Calculated properties

crystal & symmetry & theory & colour CIELAB (L*) & colour CIELAB (a*) & colour CIELAB (b*) & colour CIELAB (C*) \\
\hline
TlPdEr & P$\bar{6}$2m, hexagonal & DFT-r2SCAN & 78 & -5 & 10 & 11 \\
Al$_8$Fe$_4$Sm & I4/mmm, tetragonal & DFT-r2SCAN & 75 & 4 & 1 & 4 \\
Ag$_2$ZrSc & P4mm, tetragonal & DFT-r2SCAN & 81 & -4 & 0.00 & 4 \\
Ga$_4$CuY$_5$ & P4/mmm, tetragonal & DFT-r2SCAN & 81 & 1 & -1 & 2 \\
AuPd$_2$Se$_3$ & P$\bar{3}$m1, trigonal & DFT-r2SCAN & 83 & 0.00 & 0.00 & 0.00 \\
GaNi$_3$LaB & P6/mmm, hexagonal & DFT-r2SCAN & 75 & -3 & 0.00 & 3 \\
C14 Laves phase Mg$_2$Dy & - & DFT-r2SCAN & 75 & 4 & -6 & 7 \\
InAu$_6$O$_8$Cl & Fm$\bar{3}$m, cubic & DFT-r2SCAN & 48 & 2 & -20 & 20 \\
Pd$_4$YP$_2$ & Cmmm, orthorhombic & DFT-r2SCAN & 77 & 1 & 6 & 6 \\
Ga$_2$Rh$_3$Sc & Cmmm, orthorhombic & DFT-r2SCAN & 73 & 1 & 0.00 & 1 \\
Bi$_3$SnSb$_4$ & Amm2, orthorhombic & r2SCAN+rVV10 & 91 & -1 & -1 & 1 \\
CaCu9Ag2 & R-3m & DFT-r2SCAN & 84 & 2 & 5 & 5 \\